Formula	Space group	Case	Method	Remark	Result
ordered AlSb0.125As0.875	No. 216	Au_Al defect, site 16e of an ordered alloy, neighbours 3×As and 1×Sb, ⟨d⟩ = 2.49 Å	DD-RSH-CAM	spin-orbit coupling matters here, and is left out; may be too deep; less sure for a partly filled d or f shell	trap level E_t − E_v (−1/0) 0.64 eV; trap depth E_c − E_t (−1/0) 1.15 eV
MgZnSe2	P-4m2	F on Se's site, an ordered alloy	HSE06	the host's gap may be too narrow; this method missed its lab check	trap level E_t − E_v (−1/+1) 2.52 eV; trap depth E_c − E_t (−1/+1) 0.42 eV
ordered GeSe0.75S0.25	No. 2	Br_Se defect, atomically ordered alloy, substitution at the 2i Wyckoff site, 3 neighbouring Ge atoms, average site–Ge distance 2.56 Å	DD-RSH-CAM	a charge may not be stable; this method missed its lab check	trap level E_t − E_v (−1/+1) 1.36 eV; trap depth E_c − E_t (−1/+1) 0.05 eV
extra Sb atom in amorphous sp²-bonded BN	-	mean over the most stable site of each cell	r2SCAN+rVV10 on r2SCAN geometries	not checked against measurements; the glass is a bond-switching model; the guest binds to a flaw of the glass in some cells; an electronic state is unsure	trap level E_t − E_v (−1/0) 1.54 eV